Calculated properties

compound  space group  method  result
GaZr2Mg  P4/mmm, tetragonal  r2SCAN  interband ε2 (3 eV) 13; interband ε2 (5 eV) 8.5
PtFeV6  Amm2, orthorhombic  r2SCAN  magnetisation 0.16 T; spin polarisation at Fermi level 15 %